[rev-vdW-DF2] the reaction Ni(NO)* → Ni* + NO* on Al/Ni-terminated NiAl(110) (remark: this method puts whole depositions too far uphill): reaction energy (each species adsorbed separately) = 0.27 eV
[vdW-DF2] DEZ adsorbed on the clean Cu(111) surface, coverage 0.67 per nm², intact (remark: the same calculation in r2SCAN+rVV10 missed its lab check; at best metastable, as a reacted form is lower in r2SCAN+rVV10): adsorption energy (negative if bound) = -0.48 eV
[HSE06 ΔSCF on r2SCAN geometries] amorphous InGaZnO4 cooled from the melt at 270 K/ps, In atom (with a share of the trapped electrons; neighbours O at 2.05, 2.12, 2.17 and 2.18 Å; nearest metal In at 3.05 Å; 4.28 Å from the defect) at interstitial H (charge -1; as a hydroxyl; nearest metals Zn at 2.3 Å, In at 2.5 Å, In at 2.6 Å, In at 2.7 Å and In at 2.9 Å) (remark: not checked against measurements; a learned potential made the glass; metals trap two of the electrons, and in HSE06 such forms are almost never as stable as charge +1; without the cell's charged background, about 0.2 eV higher per unit of positive charge): core-level In 3d binding-energy shift (relative to its element's mean in the defect-free film) = -0.37 eV
[PBEsol ΔSCF on r2SCAN+rVV10 geometries] bare RuAl(110), surface Ru atom (bonded to 6 Al and 4 Ru, and to Cl of the adsorbate; 0.1 Å above the adsorbate-free surface's top heavy atom; one of 2 alike) beside intact adsorbed SiHCl3, coverage 1.00 per nm² (remark: its lab check passed, but had no case like this; its calibration, in a metal, may not carry over; at best metastable, as a reacted form is lower): core-level Ru 3d5/2 binding energy (from the Fermi level, calibrated to one measured line) = 278.71 eV
[ωB97X-D3(BJ)] gas-phase abstraction pathway from GeCl2 + CH3 to GeCl + CH3Cl: Ge-Cl distance (reacting bond in the first reactant) = 2.17 Å, Ge-Cl Mayer bond order (reacting bond in the first reactant) = 1.10, Hirshfeld charge on the Ge in the first reactant = 0.37 e
[HSE06-D3(BJ)//r2SCAN+rVV10] amorphous Si3N4 with 4.3×10¹⁴ cm⁻² NH2 and 4.3×10¹⁴ cm⁻² NH, inhibitor layer of pyrrole (bound by pyrrole → C4H4N* + H*, opening a bond of the surface), 1.16 nm² cell (remark: r2SCAN+rVV10 missed its lab check on layers' densities and losses; one more molecule would fit; one patch of a glass that a learned potential made; sensitive to the site; the slab has a lower form; this layer may not form): saturation coverage (until sites run out or further molecules gain over 1.4 eV less than the first) = 1.7 molecules per nm²
[r²SCAN] InP (space group F-43m), coherent (111) twin boundary, a rotation twin, under 2% compressive biaxial strain in the plane, repeated every 34 Å (remark: not checked against measurements; a shift away from the gap comes only from the repetition): calculated band gap narrowing = -0.003 eV, valence band edge relative to the perfect crystal's = 0.005 eV, conduction band edge relative to the perfect crystal's = 0.008 eV
[r²SCAN] Mo (space group Im-3m), S replacing Mo at the coherent twin interface with (112) twin plane: Bader charge of S (on the site nearest the fault plane) = -1.06 e, distance from S to its nearest atom (on the site nearest the fault plane) = 2.568 Å, Bader charge of S (far from the fault) = -1.05 e, distance from S to its nearest atom (far from the fault) = 2.573 Å, relaxation volume (far from the fault) = -3.1 Å³